Simulation summary

| Formula | Space group | Case | Functional | Result |
|---|---|---|---|---|
| PtAl2 | No. 225 | freestanding nanowire (growth direction [110], diameter 1.46 nm), 41 atoms per unit cell, composition Al27Pt14 | r2SCAN | N_broken/N_bulk for bonds no longer than 3.07 Å in the ideal cut 17 %; proportion of under-coordinated atoms in the unrelaxed, as-cut geometry 59 % |
| Cu3Al | No. 59 | freestanding nanowire (growth direction [100], diameter 0.94 nm), repeat unit Al6Cu18 (24 atoms), axes chosen so that a is shorter than b | r2SCAN | N_broken/N_bulk for bonds no longer than 3.08 Å in the ideal cut 25 %; proportion of under-coordinated atoms in the unrelaxed, as-cut geometry 75 % |